r2SCAN predicts that diffusion of the N vacancy along the (11-21) twin boundary in WC-type TaN (remark: not checked against measurements) has a segregation energy of the defect from the TaN lattice interior (negative = trapped at the boundary) of -1.47 eV.